First-principles data

When the band of the symmetric C-H stretch of CH3 bonded to C (one mode per cell) at the reacting site after the step AlMe2(OiPr) → AlMe(OiPr)* + Me* on adsorbate-free Ru(0001) (1.0 nm² surface cell) is calculated with r²SCAN+rVV10 (remark: the product may have lower forms), the mean bond length ⟨r⟩ of the stretching bonds is 1.093 Å and the axial component of the bond's Cartesian interatomic force constant is 29.9 eV/Å².

When the band of the Si-O stretch of OH bonded to Si (mixed with the motion of the slab's own bonds; 2 modes per cell) at the reacting site before the step O-HfCl3* + NH3 → O-HfCl2(NH2)* + HCl (earlier: HfCl4 binds at O-H and loses Cl as HCl) on (101) surface of α-cristobalite SiO$_2$ with 4.9 Q³ silanols/nm² (1.6 nm² surface cell) is calculated with r²SCAN+rVV10, the mean bond length ⟨r⟩ of the stretching bonds is 1.615 Å, the axial component of the bond's Cartesian interatomic force constant is 28.7 eV/Å² and the participation of the named motion in the band is 70 %.

We ran r²SCAN+rVV10 on the band of the symmetric Si-B stretch of BH2 bonded to two Si (one mode per cell) at the reacting site after the step B2H6(g) → BH3* + BH3(g) (at the two atoms of one dimer (bare Si and bare Si)) on Si (001) (2×1 phase, H-capped elsewhere) (2.4 nm² surface cell) (remark: the product may have lower forms) and found that its mean bond length ⟨r⟩ of the stretching bonds is 2.059 Å and its axial component of the bond's Cartesian interatomic force constant is 7.5 eV/Å².

We ran r²SCAN+rVV10 on the band of the symmetric C-H stretch of CH3 bonded to C (one mode per cell) at the reacting site before the step Et* + H* → C2H6 (earlier: C2H6 dissociates at a bond to H) on adsorbate-free Ir(111) (1.0 nm² surface cell) and found that its mean bond length ⟨r⟩ of the stretching bonds is 1.099 Å and its axial component of the bond's Cartesian interatomic force constant is 28.1 eV/Å².